First-principles data

- Ni₃Cu(111) surface (No. 139): r2SCAN specific surface energy 2.26 J/m^2
- Sr₂MgH₆(0001) surface (No. 164): r2SCAN specific surface energy 0.50 J/m^2
- cubic sodium tungsten bronze (NaWO₃), (310)-oriented surface: r2SCAN specific surface energy 1.24 J/m^2
- Mn₂CoB₂(041) surface (No. 65): r2SCAN specific surface energy 2.63 J/m^2